Within PBEsol, rhombohedral Mg$_{2}$Cd$_{3}$S$_{4}$Se(11$\bar{2}$0) surface (space group R3m, #160) (8.2 Å film) is found to have an ionization energy of 6.09 eV.
monoclinic LiSbS(100) surface (space group P2$_{1}$/m, #11) (8.8 Å film) was studied in r2SCAN, where its ionization energy equals 4.78 eV.
Within HSE06+D3, a two-dimensional (2D) nanosheet of rhombohedral Sn$_{2}$SSe$_{3}$ (space group R$\bar{3}$m, #166) (2 layers) is found to have an ionization energy of 6.67 eV.
Within PBEsol, the (11-20) surface of Zn2STe (space group R3m) (6.1 Å film) is found to have an ionization energy of 5.52 eV.